Calculations on the tetragonal YZr4N5(001) surface [I4/m] with r²SCAN yield a work function φ of 1.91 eV.